Calculated properties

## a-InGaZnO4 at a low density of 5.53 g/cm³, O atom (bonded to 2 In, 1 Ga and 1 Zn at 1.86 to 2.40 Å), defect-free, melt-quenched sample 4
r2SCAN with semicore states results
remark: such values missed their lab check; a learned potential made the glass; the sign means little, as η is near 1
¹⁷O quadrupole coupling constant (C_Q): -1.78 MHz